{"formula": "wolframite-type TaScO4", "sg": "#13", "xc": "r2SCAN meta-GGA", "density [g/cm³]": 6.89, "energy above competing phases [meV/atom]": -71, "cohesive energy [eV/atom]": 7.37}
{"formula": "Hf2Y3N5", "sg": "#12", "xc": "r2SCAN meta-GGA", "net moment [μB per atom]": 0.00}
{"formula": "CoFe5ZrHfSc", "sg": "#164", "xc": "r2SCAN meta-GGA", "net moment [μB per atom]": 1.16}
{"formula": "BiLiNaSbSe4", "sg": "#10", "xc": "r2SCAN+rVV10", "density [g/cm³]": 5.67, "energy above competing phases [meV/atom]": 23, "cohesive energy [eV/atom]": 3.13}
{"formula": "GeAs2O7", "sg": "P-1", "case": "(110) surface", "xc": "r2SCAN+rVV10", "semilocal ionisation energy [eV]": 9.85, "semilocal electron affinity [eV]": 6.31}
{"formula": "CoGe2As4", "sg": "P-3m1", "xc": "r2SCAN meta-GGA", "volume [Å³ per atom]": 21.1}
{"formula": "ZrPdBi", "sg": "F-43m", "xc": "r2SCAN meta-GGA", "net moment [μB per atom]": 0.00}
{"formula": "Al5BeZn5Mg4Li4NaTe20", "sg": "#82", "xc": "HSE06 hybrid DFT", "computed band gap with spin-orbit coupling [eV]": 2.52}